Simulation summary

With DFT (r2SCAN), we obtain for orthorhombic niobium titanium carbide NbTiC [#59] a formation energy of -0.65 eV/atom.
With optPBE-vdW, we obtain for tetragonal intermetallic CoIn2Cu [#123] (remark: not the ground state) a formation energy of 0.16 eV/atom.
With rev-vdW-DF2, we obtain for tetragonal intermetallic MgRh2In [#123] a formation energy of -0.50 eV/atom.
Calculations on monoclinic intermetallic Nb5Ga [#10] with optB88-vdW yield a formation energy of -0.12 eV/atom.
With RPA@r²SCAN, we obtain for tetragonal lanthanum aluminum antimonide LaAl2Sb [#123] a formation energy of -0.48 eV/atom.
Calculations on trigonal zirconium tantalum aluminum carbide ZrTaAlC [#164] with DFT (r2SCAN) yield a formation energy of -0.67 eV/atom.
With DFT (PBEsol), we obtain for tetragonal intermetallic Mg2Sc2Cu [#139] a formation energy of -0.13 eV/atom.
With DFT (r2SCAN), we obtain for monoclinic InGa3As3N [#6] a formation energy of -0.34 eV/atom.
Calculations on Rb2CaCdF6 [Fm-3m] with DFT (PBEsol) yield a formation energy of -2.95 eV/atom.
With DFT (r2SCAN), we obtain for tetragonal hafnium copper hydride Hf2CuH2 [#139] a formation energy of -0.36 eV/atom.
With MACE-MPA-0 (machine-learned potential), we obtain for orthorhombic MgZn5GeO8 [#71] a formation energy of -1.71 eV/atom.
With hybrid DFT (HSE06), we obtain for tetragonal KZnHgGaSe4 [#82] a formation energy of -0.68 eV/atom.
With SevenNet-l3i5 (machine-learned potential), we obtain for monoclinic zinc mercury oxide Zn5HgO6 [#12] a formation energy of -1.04 eV/atom.
With DFT (r2SCAN), we obtain for tetragonal magnesium mercury sulfide MgHgS2 [#122] a formation energy of -0.94 eV/atom.
Calculations on monoclinic lithium scandium rhodium oxide Li2ScRhO4 [#10] with WC (remark: doubtful: it includes the strain energy of another functional's geometry) yield a formation energy of -2.18 eV/atom.
With DFT-LDA, we obtain for hexagonal sodium gallium silicide NaGaSi [#194] (remark: doubtful: it includes the strain energy of another functional's geometry) a formation energy of -0.06 eV/atom.